[LAK on r2SCAN geometries] low-density a-InGaZnO4 model with ρ = 4.75 g·cm⁻³, O atom (bonded to 2 In and 1 Zn; 2.98 Å from the defect) at an O vacancy holding one H (charge -1; as H on metal; the missing O was bonded to 2 In, 1 Ga and 1 Zn; nearest metals Zn at 2.1 Å, Ga at 2.2 Å, In at 2.6 Å, Ga at 3.2 Å and In at 3.2 Å) (remark: such values missed their lab check; a learned potential made the glass; it may ionize in a larger cell; metals trap two of the electrons, and in HSE06 such forms are almost never as stable as charge +1; includes a lasting rearrangement of the glass): quadrupole coupling C_Q of ¹⁷O = 5.43 MHz